First-principles data

Calculations on the nonpolar Pbcn phase of HfO2 with 3.12% of the cations replaced by Y, 3.12% by Gd and 1.56% of the O atoms removed for charge neutrality (stress-free, one quasi-random Hf30YGdO63 cell) with HSE06 on r2SCAN+rVV10 geometries (remark: not checked against measurements; 4f levels left out) yield a calculated band gap (counting any defect levels) of 5.0 eV. With GGA-PBEsol, we obtain for 6.25% Ce-substituted monoclinic ZrO2, P21/c, with dopant layers occupying successive neighbouring cation planes perpendicular to c of the polar phase (stress-free, Zr30Ce2O64 cell) (remark: not checked against measurements) a calculated band gap (counting any defect levels) of 2.2 eV. With HSE06 on r2SCAN+rVV10 geometries, we obtain for Mg-doped polar orthorhombic Hf0.5Zr0.5O2 (Pca2₁) with Mg on 3.12% of cation sites and charge-compensating vacancies on 1.56% of O sites ((111) film at -1% biaxial strain, one quasi-random Zr16Hf15MgO63 cell, uniform polarization reversal through the tetragonal structure) a calculated band gap (at the transition state) of 5.6 eV. With HSE06 on r2SCAN+rVV10 geometries, we obtain for wurtzite-type AlN with calcium substituted on 12.5% and germanium on 12.5% of the cation sites (stress-free, one quasi-random Al36Ca6Ge6N48 cell) (remark: this method missed its lab check) a calculated band gap (counting any defect levels) of 3.1 eV. Calculations on Y-doped polar orthorhombic (Pca2_1) ZrO2 with Y on 6.25% of cation sites, compensating vacancies on 1.56% and uncompensated vacancies on 1.56% of the O sites (stress-free, one quasi-random Zr30Y2O62 cell, uniform polarization reversal through the tetragonal structure) with HSE06 on r2SCAN+rVV10 geometries yield a calculated band gap (at the transition state) of 2.1 eV. Calculations on monoclinic (P21/c) HfO2 (clamped to the polar phase's (001) plane at +3% biaxial strain, in its own lowest orientation) with GGA-PBEsol (remark: not checked against measurements) yield a calculated band gap of 4.0 eV. With HSE, we obtain for polar orthorhombic HfO2 (space group Pca2_1) with 12.5% of the cations replaced by Sc and 12.5% by Ta (stress-free, one quasi-random Hf24Sc4Ta4O64 cell) (remark: not checked against measurements) a calculated band gap (counting any defect levels) of 5.3 eV. With HSE06 on r2SCAN+rVV10 geometries, we obtain for a bilayer of GaSe-type In2SSe (Se-In-In-S from the bottom) on InSe in AbbA BaaB stacking (sites lettered from the bottom, anions in capitals, strained to a common lattice) (remark: not checked against measurements) a calculated band gap of 2.0 eV.